Q: What does DFT-r2SCAN give for CuAgZnBr₄ [P1, no. 1] (ordering with P1 symmetry, 67% of pairs unlike)?
A: The energy per atom referenced to the P222 atomic arrangement is 13.14 meV atom⁻¹.